Simulation summary

SnSi7GeC (Cm); HSE; calculated bandgap energy: 0.0 eV
Mg3Nb6O11 (P-3m1), Ta substituting for Nb, 1 in 12; HSE (remark: doubtful: it includes the strain energy of another functional's geometry); substitutional energy: 0.0 eV
Pd2Al (I4/mmm); r²SCAN; V/N: 14 Å3/atom
(0 1 0) Ca2PtP surface (Amm2), 4.3-Å-thick slab; LDA; density of states within about 0.2 eV of the Fermi energy: 0.645 states/eV per atom
(0 0 1) Mg6Pd5Sn surface (Immm), 13.3-Å-thick slab; optPBE-vdW; work function: 4.2 eV
(11-20) AlSnS2 surface (R-3m), 8.6-Å-thick slab; MACE-MPA-0 (machine-learned potential); surface energy: 0.4 J/m2
RbLuPo2 (R-3m); HSE; incompressibility: 26 GPa
Fe3Ge (Pm-3m), (111) surface, 6.2 Å film; GGA-PBEsol; magnetic moment: 1.6 μB/atom